formula	space group	system	theory	remark	result
AgMoO3	No. 221	-	GGA-PBEsol	without LO-TO splitting	highest phonon wavenumber at q = 0 (without LO–TO splitting) 616 cm⁻¹
Si2GeN4	No. 11	[100], [010] shear strain component = +2.4%	GGA-PBE	-	average nearest-neighbor distance ⟨dNN⟩ 1.758 angstrom; shortest bond length from N to its first coordination sphere 1.741 angstrom; longest N bond length in the first coordination shell 1.866 angstrom